When YAg3Cl6 in R3 is calculated with DFT-HSE06, the calculated smallest direct band-gap energy E_g,dir is 4.06 eV.